{"compound": "L12 TaRh3", "method": "DFT-r2SCAN", "bulk modulus [GPa]": 287}
{"compound": "Co8(IO3F)(SO4)7", "space_group": "Cm", "method": "r2SCAN+U", "maximum local moment m_max [Bohr magnetons]": 2.63, "magnetisation μ0M [T]": 0.00, "energy advantage of parallel spin alignment over the best alternative arrangement [meV per magnetic atom]": -6}
{"compound": "RbKCuVTe4", "space_group": "P2/c", "system": "(011) surface", "method": "r2SCAN+rVV10", "γ_surf [J/m2]": 0.23}
{"compound": "Sn3As2Te2S4", "space_group": "R-3m", "method": "r2SCAN+rVV10", "elastic shear modulus [GPa]": 26, "Young's modulus [GPa]": 66}
{"compound": "InAlO3", "space_group": "P63/mmc", "system": "H interstitial", "method": "the study of a defect in DD-RSH-CAM (with r2SCAN's lattice and size correction)", "DD-RSH-CAM acceptor transition level of the defect relative to the valence band maximum [eV]": 4.87, "depth of the deepest CTL from the closest band edge (DD-RSH-CAM functional) [eV]": 0.71, "DD-RSH-CAM donor level of Hi below the conduction band minimum [eV]": 0.71, "H⁺ interstitial formation energy for EF at the top of the valence band (DD-RSH-CAM, chemical potential set by H2 gas) [eV]": -2.71}
{"compound": "Li4MoO5(010)", "space_group": "P-1", "method": "r2SCAN+U", "remark": "may be polar", "γ_surf [J/m2]": 0.95}
{"compound": "Ta4RePt2", "space_group": "I4/mmm", "method": "DFT-r2SCAN", "E_form [eV atom⁻¹]": -0.54}
{"compound": "LiIn2AlSb2Te2", "space_group": "P-421m", "method": "DFT-HSE06", "computed direct gap Eg^dir [eV]": 1.27, "computed Eg (with SOC) [eV]": 1.02}